Simulation summary

| Compound | Symmetry | Case | measured | Functional | Remark | Result |
|---|---|---|---|---|---|---|
| GaIn4P5 | I-4, #82 | - | Ga0.2In0.8P (alloy, F-43m): band gap = 1.54 eV (single crystal, 300 K, direct, absorption) | LDA | - | calculated lowest direct bandgap 0.708 eV |
| TaHfSe4 | P-3m1, #164 | +0.5% biaxial strain in the (0001) plane | - | r²SCAN+D3(BJ) | - | mean atomic volume 23.7 Å³/atom |
| elemental nitrogen | P63/mmc, #194 | - | - | PBEsol+D3 | doubtful | directional harmonic mean hole mass ⟨1/m_h*⟩⁻¹ 3.378 m_e |
| Rh2NpGe2 | I4/mmm, #139 | +3% uniaxial strain along [001] | - | MACE-MPA-0 (machine-learned potential) | - | ΔE vs. the undeformed cell 6.253 meV/atom; uniaxial stress (tension positive) 3.699 GPa |
| Eu2H3F | P-3m1, #164 | - | - | HSE06 | without LO-TO splitting | highest-frequency Γ mode without LO–TO splitting 1144 cm^-1 |
| La2PbO4 | Fd-3m, #227 | - | - | HSE06 | - | calculated lowest direct bandgap 4.098 eV |
| Mg4RhNi2Ag | R-3m | - | - | r2SCAN | - | near-Fermi-level density of states (DOS, window half-width ≈ 0.2 eV) 0.502 states/eV per atom |
| NiRuSi | P4/nmm, #129 | - | - | PBEsol | - | magnetic moment 0.22 μB per atom |
| Al6Zn6ScY2 | Fmmm, #69 | +2.4% uniaxial strain along [001] | - | r2SCAN | - | mean atomic volume 18.0 Å³/atom |
| CrCs2F4 | I4/mmm, #139 | - | - | MACE-MPA-0 (machine-learned potential) | not the ground state | maximum phonon frequency at Γ (simulation cell) 468.9 cm^-1 |
| NiCoNb2Si2 | R-3m, #166 | - | - | r²SCAN+rVV10 | - | E_form -0.06 eV atom⁻¹ |
| In2AgPSe2 | I-4m2, #119 | - | - | r2SCAN | - | directional harmonic mean hole mass ⟨1/m_h*⟩⁻¹ 0.139 m_e |
| Ni3CoHf4Si4 | Pmm2, #25 | - | - | r2SCAN | - | calculated energy band gap 0.00 eV |
| MnTiTe8 | P422, #89 | - | - | PBEsol | - | E_form -0.19 eV atom⁻¹ |
| MnRb2F5 | P4/mmm, #123 | - | - | HSE06 | - | calculated energy band gap 3.00 eV |
| TlInF6 | R-3, #148 | - | - | LDA | doubtful: it relaxed to a cell whose proportions differ from the given one's by over 8% | effective mass of electrons 0.46 m_e |